{"compound": "amorphous Al2O3 film surface with an areal OH density of 7.2/nm²", "system": "reaction [C2H3O2]* + AlMe3 → Me* + [C2H3O2]AlMe2* (AlMe3 = trimethylaluminium) at a full inhibitor layer of acetic acid (bound by AcOH + OH* → C2H3O2* + H2O; 5.4 per nm²), less one molecule per cell,, 1.11 nm² cell", "method": "HSE06-D3(BJ)//r2SCAN+rVV10", "remark": "not checked against measurements; a chelated product may be lower; one patch of a glass that a learned potential made; other bonds change too; the reference layer relaxed to a lower form; the slab has a lower form", "reaction energy (from the separated reactants to the adsorbed products) [eV]": -0.40}
{"compound": "bond scission of adsorbed MoOF that gives MoF* and O* on molybdenum (110)", "method": "RPBE//rev-vdW-DF2", "remark": "this method puts whole depositions too far uphill", "reaction energy (each species adsorbed separately) [eV]": -0.21}
{"compound": "elementary step CH3CH* + O* → CH2CH* + OH* on W(110)", "method": "r2SCAN+rVV10//rev-vdW-DF2", "remark": "not checked against measurements", "reaction energy (each species adsorbed separately) [eV]": 0.45}
{"compound": "amorphous HfO2 with 6.7 OH per nm²", "system": "reaction [C4H9O3P]H* + Hf(NMe2)4 → [C4H9O3P]Hf(NMe2)3* + HNMe2 (Hf(NMe2)4 = tetrakis(dimethylamido)hafnium) at a full inhibitor layer of butylphosphonic acid (bound by BuPO3H2 + OH* → PC4H10O3* + H2O; 3.3 per nm²), less one molecule per cell,, 1.19 nm² cell", "method": "HSE06-D3(BJ)//r2SCAN+rVV10", "remark": "not checked against measurements; one patch of a glass that a learned potential made", "reaction energy (from the separated reactants to the adsorbed products) [eV]": -2.00, "reaction energy (from the separated reactants to the separated products) [eV]": -1.13}
{"compound": "elementary step BH3* + Cl* → BH2* + HCl* on Ir(111)", "method": "RPBE//rev-vdW-DF2", "remark": "not checked against measurements", "reaction energy (each species adsorbed separately) [eV]": 0.98}
{"compound": "reaction Rh(EtCp)(cod)* + O* → Rh(cod)* + cyclo[C(CH2CH3)(O)CHCHCHCH]* on Rh(211)", "system": "cod: 1,5-cyclooctadiene", "method": "r2SCAN+rVV10//rev-vdW-DF2", "remark": "this method puts whole depositions too far uphill; the slab's lower magnetic state isn't used", "reaction energy (each species adsorbed separately) [eV]": -0.73}
{"compound": "OH-covered a-SiO2 with 4.1 OH nm⁻²", "system": "reaction O-H* + O-Ru(EtCp)* → (O)2Ru* + EtCpH (later ligand exchange; following O-H* + Ru(EtCp)(dmpd) → O-Ru(EtCp)* + Hdmpd; the grafted Ru is bonded to one O and one OH of the surface; dmpd = 2,4-dimethylpentadienyl), 1.45 nm² cell", "method": "r2SCAN+rVV10", "remark": "not checked against measurements; may be largely strain; one patch of a glass that a learned potential made", "reaction energy (to the separated products) [eV]": 4.02, "reaction energy (to the adsorbed products, before desorption) [eV]": 0.63, "desorption energy of the gaseous product [eV]": 3.39}
{"compound": "clean (111) surface of copper", "system": "reaction CF3C2H4SH → C3H4F3S* + H* (by C-H scission), 0.88 nm² cell", "method": "RPBE//r2SCAN+rVV10", "remark": "not checked against measurements", "reaction energy (from the separated reactants to the adsorbed products, with the surface annealed) [eV]": 1.40}
{"compound": "reaction Ta(Cp)* → Ta(cyclo[CCHCHCHCH])* + H* on Al-terminated Al3Ta(110)", "method": "r2SCAN+rVV10//rev-vdW-DF2", "remark": "this method puts whole depositions too far uphill", "reaction energy (each species adsorbed separately) [eV]": 0.97}
{"compound": "the reaction Ru(EtCp)* → Ru(cyclo[C(CH2CH3)CCHCHCH])* + H* on Ru(10-15)", "method": "r2SCAN+rVV10//rev-vdW-DF2", "remark": "this method puts whole depositions too far uphill", "reaction energy (each species adsorbed separately) [eV]": 0.10}
{"compound": "bare Si0.5Ge0.5(100), with buckled dimers (p(2×2))", "system": "reaction B2H6 → B2H5* + H*, 1.22 nm² cell", "method": "r2SCAN+rVV10", "remark": "not checked against measurements; one random arrangement of the alloy; other bonds change too", "reaction energy (from the separated reactants to the adsorbed products) [eV]": -1.40}
{"compound": "amorphous TiO2 with 4.1 OH per nm²", "system": "reaction O-H* + MoCl5 → O-MoCl4* + HCl at a full inhibitor layer of 3-hexyne (bound by hexyne + H* → C6H11*; 2.7 per nm²), less one molecule per cell,, 1.46 nm² cell", "method": "r2SCAN+rVV10", "remark": "not checked against measurements; one patch of a glass that a learned potential made", "reaction energy (from the separated reactants to the adsorbed products) [eV]": -0.87}
{"compound": "Si(111) whose top-layer Si atoms each carry one H", "system": "etch step (*Si)GeHF2 → *SiF + GeHF(g) (GeHF leaving), 1.15 nm² cell", "method": "RPBE//r2SCAN+rVV10", "remark": "r2SCAN+rVV10 missed its lab check on desorption", "reaction energy (to the separated products) [eV]": 0.58}
{"compound": "the reaction Mo((CH3)3CN)(N(CH3)2)* → Mo((CH3)3CN)* + N(CH3)2* on Si-terminated tetragonal MoSi2(112)", "method": "rev-vdW-DF2", "remark": "this method puts whole depositions too far uphill", "reaction energy (each species adsorbed separately) [eV]": 0.14}
{"compound": "hydroxylated ZrO2(-111) in the monoclinic phase, with 4.5 bridging OH/nm²", "system": "reaction [C6H6N]* + Ru(tmm)(CO)3 → [C6H6N]Ru(tmm)(CO)2* + CO (Ru(tmm)(CO)3 = tricarbonyl(trimethylenemethane)ruthenium) at a full inhibitor layer of aniline (bound by aniline + OH* → C6H6N* + H2O; 2.3 per nm²), 1.33 nm² cell", "method": "r2SCAN+rVV10", "remark": "not checked against measurements; the separated products may be too high", "reaction energy (from the separated reactants to the separated products) [eV]": 0.90}
{"compound": "SiH2Cl* dissociation to SiH2* + Cl* on Si-terminated RhSi(011), a MnP-type structure indexed with b < a < c", "method": "RPBE//rev-vdW-DF2", "remark": "not checked against measurements", "reaction energy (each species adsorbed separately) [eV]": -0.21}
{"compound": "a-Si3N4 with 4.3 NH2/nm² and 4.3 NH/nm²", "system": "reaction EtOH → OEt* + H* (by O-H scission, opening one of the surface's Si-N bonds; EtOH = ethanol), 1.16 nm² cell", "method": "r2SCAN+rVV10", "remark": "not checked against measurements; its edge-sharing tetrahedra may be unusually reactive; one patch of a glass that a learned potential made; the slab has a lower form", "reaction energy (from the separated reactants to the adsorbed products, with the surface annealed) [eV]": -1.10}
{"compound": "the reaction NiCp2* → Ni(cyclo[CCHCHCHCH])(Cp)* + H* on Ni(111)", "method": "rev-vdW-DF2", "remark": "this method puts whole depositions too far uphill", "reaction energy (each species adsorbed separately) [eV]": -1.88}
{"compound": "Re(0001) with 3.8 Cl/nm² on the terrace", "system": "etch step *ReCl + *Cl → ReCl2(g) (the Re is an adatom, and takes Cl from the terrace), 1.05 nm² cell", "method": "rev-vdW-DF2//r2SCAN+rVV10", "remark": "not checked against measurements; the open-shell product is less sure", "reaction energy (to the separated products) [eV]": 6.17, "desorption energy of the gaseous product [eV]": 6.18, "desorption energy of the gaseous product (from its lowest adsorbed form found) [eV]": 6.25}